* ordered Mg$_{0.75}$Cd$_{0.25}$Te (P$\bar{4}$3m), Pd interstitial ($\mathrm{Pd_{i}}$), ordered alloy: DD-RSH-CAM (remark: a lower state may be missing; this method missed its lab check on levels) zero phonon line (electron capture at charge +1) 2.52 eV, relaxation energy (electron capture at charge +1) 0.30 eV, mean phonon energy (electron capture at charge +1) 25 meV, lower bound on the Huang Rhys factor (electron capture at charge +1) 11.8, classical barrier to nonradiative capture (electron capture at charge +1) 4.16 eV, emission peak if radiative (electron capture at charge +1) 2.22 eV
* single Pd-for-Ti substitution 4.0 Å under the terminating Al plane of Al$_3$Ti(110): RPBE on rescaled rev-vdW-DF2 geometries (remark: the same calculation in rev-vdW-DF2 missed its lab check on pure metals) substitution energy (Pd taken from solid Pd, Ti returned to solid Ti) -0.11 eV
* reaction H2O2* → 2 OH* on Rh(111) precovered with 2.5 Me-amd per nm², 1.57 nm² cell, Me-amd: N,N'-dimethylacetamidinate: optB88-vdW//rev-vdW-DF2 (remark: the same calculation in rev-vdW-DF2 missed its lab check on clean surfaces' barriers; any barrier to entering the layer is left out) energy of the transition state relative to the gas-phase reactant -0.88 eV
* diamond cubic Si, B–S complex ($\mathrm{B_{Si}}$–$\mathrm{S_{Si}}$), N↑ − N↓ equivalent to 0 μB at q = +1 and 1 μB at q = 0: HSE06 mass-weighted displacement ΔQ between the charge states (+1/0) 0.64 amu^½ Å, largest displacement of an atom between the charge states (+1/0) 0.04 Å
* AlH3(N(CH3)3) adsorbed on Ru(0001) precovered with 3.1 Me-amd per nm², 1.59 nm² cell, Me-amd: N,N'-dimethylacetamidinate: RPBE//rev-vdW-DF2 (remark: the same calculation in rev-vdW-DF2 missed its lab check on clean surfaces) adsorption energy (negative if bound) 0.33 eV
* BN (F$\bar{4}$3m), C–vacancy complex ($\mathrm{C_{N}}$–$\mathrm{Va_{B}}$), charge 0, spin 1, about C3v symmetry, nucleus: C with 3 B at 1.56 Å, part of the defect, 2.78 Å from the atom with the most spin: r2SCAN on HSE06 geometries net spin on the atom (in its Voronoi cell) -0.080 electrons
* wurtzite AlN (P63mc), Ni on Al's site, charge +1, spin 1, about C3v symmetry: r2SCAN on HSE06 geometries (remark: may be spin-contaminated) net spin on all the Al atoms 0.07 electrons, net spin on all the N atoms 0.54 electrons, net spin on all the Ni atoms 1.40 electrons
* a-Ga-Zn-O (cation ratio Ga:Zn = 5:1), O atom (neighbours Ga at 1.84 Å (which has 4 O), Ga at 1.88 Å (5 O), Ga at 1.93 Å (5 O)), pristine, quenched model 8, 1 eV broadening, energies calibrated against the measured ZnO peak: r2SCAN with half a core hole (remark: such values missed their lab check; a learned potential made the glass) onset of the O K-edge absorption (where the cross-section reaches 0.25 Mb) 533.00 eV, centroid of the O K-edge absorption (over 528 to 548 eV) 539.53 eV, peak energy of the O K-edge absorption (1st of 2 peaks) 535.3 eV, peak energy of the O K-edge absorption (2nd of 2 peaks) 540.2 eV
* clean monoclinic ZrO$_2$(001), ordered monolayer of the alcohol C10H5F17O (R-OH → RO* + H*, R = 1H,1H,2H,2H-perfluorodecyl, H* on a surface anion), Γ = 1.86 molecules nm⁻², 1/cell: rev-vdW-DF2 (remark: this kind of calculation missed its lab check; the reference surface relaxed to a lower form) monolayer thickness (from the uncoated surface's top atom to the molecules', not counting H) 7.9 Å
* Ni(tmeda) adsorbed on Al-terminated NiAl(100), tmeda: tetramethylethylenediamine: RPBE//rev-vdW-DF2 (remark: the same calculation in rev-vdW-DF2 missed its lab check) formation energy (against Ni(s), CH4(g), NH3(g) and H2(g)) 6.34 eV
* Ga$_2$O$_3$ in the amorphous phase, O atom (bonded to 3 Ga; 2.78 Å from the defect) at an O vacancy (charge +2; the missing O was bonded to 3 Ga; nearest metals Ga at 1.6 Å, Ga at 2.5 Å, Ga at 2.7 Å, Ga at 3.2 Å and Ga at 3.3 Å): LAK on r2SCAN geometries (remark: such values missed their lab check; a learned potential made the glass) quadrupole coupling C_Q of ¹⁷O 5.66 MHz
* underdense amorphous InGaZnO$_4$ of density 5.53 g/cm³, O atom (bonded to 1 In, 1 Ga and 2 Zn; 3.93 Å from the defect) at interstitial H (charge +1; as a hydroxyl; nearest metals In at 2.5 Å, In at 2.6 Å, Ga at 2.9 Å, In at 3.2 Å and In at 3.5 Å): LAK on r2SCAN geometries (remark: such values missed their lab check; a learned potential made the glass) quadrupole coupling C_Q of ¹⁷O 2.35 MHz
* amorphous In-Ga-Zn-O (In:Ga:Zn = 1:3:2), O atom (bonded to 1 In and 2 Ga; 3.54 Å from the defect) at interstitial H (charge -1; as a hydroxyl; nearest metals Ga at 2.4 Å, Zn at 2.4 Å, In at 2.7 Å, Ga at 3.0 Å and Ga at 3.0 Å): HSE06 on r2SCAN geometries (remark: such values missed their lab check; a learned potential made the glass; metals trap two of the electrons, and in HSE06 such forms are almost never as stable as charge +1; the sign means little, as η is near 1) quadrupole coupling C_Q of ¹⁷O 4.25 MHz
* a-Ga-Zn-O (cation ratio Ga:Zn = 1:2), O atom (bonded to 1 Ga and 3 Zn; 2.77 Å from the defect) at an O vacancy holding one H (charge -1; as H on metal; the missing O was bonded to 4 Zn; nearest metals Zn at 1.7 Å, Zn at 2.0 Å, Zn at 2.3 Å, Zn at 2.7 Å and Zn at 3.3 Å): r2SCAN (remark: not checked against measurements; a learned potential made the glass; it may ionize in a larger cell; metals trap two of the electrons, and in HSE06 such forms are almost never as stable as charge +1; includes a lasting rearrangement of the glass; without the cell's charged background, about 0.2 eV higher per unit of positive charge; with the core hole its sign may differ) initial-state O 1s binding-energy shift (relative to its element's mean in the defect-free film) -0.26 eV, initial-state O 1s binding-energy shift (relative to the same atom without the defect) -0.24 eV
* shorted capacitor of tetragonal (P4mm) PbZr0.5Ti0.5O3 (001) between Ru(0001) electrodes, 11 cation planes thick, ending in (Zr,Ti)O2, ordered alloy, hcp Ru strained to fit the film, abrupt single-domain model: LDA on r2SCAN+rVV10 geometries (remark: the same calculation in HSE06 missed its lab check) electron barrier (interface that the polarization points away from) 0.68 eV, electron barrier (interface that the polarization points toward) 0.42 eV, hole barrier (interface that the polarization points away from) 1.67 eV, hole barrier (interface that the polarization points toward) 1.93 eV
* Q³ α-cristobalite SiO$_2$(101) surface (4.9 SiOH nm⁻²), band of the C-C stretch of CH2 bonded to two C (mixed with the rock of CH2 bonded to two C; wag of CH2 bonded to two C; the highest in wavenumber of 4 such; one mode per cell) at the reacting site after the step O-H* + Ir(EtCp)(cod) → O-Ir(cod)* + EtCpH (cod = 1,5-cyclooctadiene), cell covering 1.6 square nanometres: rev-vdW-DF2 (remark: the product may have lower forms) mean length of the stretching bonds 1.528 Å
* In$_2$O$_3$ in the amorphous phase, In atom (neighbours O at 2.09, 2.13, 2.15, 2.28, 2.31 and 2.35 Å; nearest metal In at 3.16 Å; 2.55 Å from the defect) at interstitial H (charge +1; as a hydroxyl; nearest metals In at 2.6 Å, In at 2.6 Å, In at 2.6 Å, In at 2.7 Å and In at 2.8 Å): HSE06 on r2SCAN geometries (remark: such values missed their lab check, which had only other elements; a learned potential made the glass) quadrupole coupling C_Q of ¹¹⁵In -194 MHz, field-gradient asymmetry η 0.81
* ZrO$_2$ in the antipolar Pbca structure with a cation-site Ce doping level of 6.25%, on a (001) polar-phase template at +3% epitaxial strain, in its own energetically favored orientation, one Zr$_{30}$Ce$_2$O$_{64}$ quasirandom configuration: r2SCAN+rVV10 volume per cation site 35.20 Å³, mean in-plane stress (positive if tensile) 10.6 GPa
* hydroxylated hexagonal La2O3(0001), with 10.0 OH per nm², band of the bend of OH bonded to two La (the highest in wavenumber of 3 such; one mode per cell) at the reacting site before the step O-H* + HfCl4 → O-HfCl3* + HCl, 1.2 nm² cell: PBEsol (remark: not checked against measurements; one of several forms of this termination) infrared intensity (per cell, field normal to the surface) 1.8 km/mol
* SiH$_4$ on Si-terminated PtSi(011) (cell axes b < a < c) pre-covered with 17.7 Pt/nm², 1.58 nm² of surface per periodic cell: rev-vdW-DF2 (remark: this method missed its lab check on clean surfaces; an adsorbed state may be short-lived; it may split as it lands) adsorption energy (negative if bound) -0.26 eV, change in adsorption energy from the clean surface (positive if weaker) -0.04 eV
* hydroxylated α-Al$_2$O$_3$(0001) surface with 15.3 bridging OH groups per nm², N atom (bonded to 3 C and Al) of intact adsorbed AlH3(NMe3), adsorbed at an areal density of 0.73/nm²: r2SCAN on r2SCAN+rVV10 geometries Bader charge of N (ground state) -1.23 e, Bader charge of N (with the core hole, counting its charge) -1.20 e, adsorbate's gain of Bader electrons with the core hole (which overstates the charge transfer) 0.09
* SiH(GeH$_3$)$_2$-GeH$_3$ + HF$_2$⁻ + NH$_4$⁺ reaction (aqueous, Si-Ge cleavage, SiGe cluster model), 3 additional explicit water molecules, 1 M preassociated etchant, associative pathway: ωB97M-V/SMD//B3LYP-D4 (remark: this method missed its lab check) electronic energy of the reactant complex relative to the separated reactants -31.9 kJ/mol, electronic energy of the first transition state relative to the separated reactants (Si-F forms and 2 H transfers) 17.9 kJ/mol, electronic energy of the first intermediate relative to the separated reactants (adduct) 11.3 kJ/mol, electronic energy of the second intermediate relative to the separated reactants (with the bond broken and a new group on the center) 38.7 kJ/mol, electronic energy of the third transition state relative to the separated reactants (H transfer) 46.5 kJ/mol, electronic energy of the product complex relative to the separated reactants -88.8 kJ/mol
* the gas-phase ligand exchange SiF3CH3 + Al(CH3)3 → SiF2(CH3)2 + Al(CH3)2F: r2SCAN-D4//ωB97X-D3(BJ) (remark: not checked against measurements) activation enthalpy at 298 K (from separated reactants, singlet path) 39.3 kJ/mol
* clean m-HfO$_2$($\bar{1}$11), surface Hf atom (bonded to 6 O and H, and to C of the adsorbate; 1.5 Å below the adsorbate-free surface's top heavy atom) beside intact adsorbed ZrCp(NMe2)3, adsorbed at an areal density of 0.76/nm²: r2SCAN ΔSCF on r2SCAN+rVV10 geometries (remark: its lab check passed, but had no case like this; less sure for a transition metal in a compound) core-level Hf 4f7/2 binding-energy shift (relative to the substrate's own line) 0.02 eV, initial-state part of the Hf 4f7/2 shift (relative to the substrate's own line) 0.02 eV, final-state (screening) part of the Hf 4f7/2 shift (relative to the substrate's own line) 0.00 eV